{"formula": "bare TiN(100)", "case": "reaction [C4H4N]* + Mo(CO)6 → [C4H4N]Mo(CO)5* + CO at a full inhibitor layer of pyrrole (bound by pyrrole → C4H4N* + ½ H2; 3.9 per nm²), 1.78 nm² cell, gas at 10 Pa", "xc": "transition-state theory on optB88-vdW//r2SCAN+rVV10", "remark": "not checked against measurements; an unconfirmed saddle; with estimated vibrations", "Arrhenius activation energy referenced to the adsorbed state at 250 °C [eV]": 1.26, "log10(k/s⁻¹) from the adsorbed state at 250 °C": 1.0, "lg of the reactive collision probability at the surface at 250 °C": -11.1}